Ag(001) on AlN(11−20)
functional: r2SCAN+rVV10
spacing: 2.28 Å

a-Sm₀.₉Nb₀.₁O₁.₁₆N₀.₂₉/GaN
functional: r2SCAN with hybrid band edges
remark: a learned potential made the glass; this method failed a lab check: barrier for electrons; 4f levels left out
electron barrier: 1.345 eV

monolayer MoSTe stacked on monolayer WSeTe
functional: r2SCAN+rVV10
binding energy: 17.78 meV/Å²
spacing: 3.983 Å
interface dipole: 0.009 eV

Rh(111) on CaZrO₃(001)
functional: r2SCAN+rVV10 with HSE06 band edges
electron barrier: 2.21 eV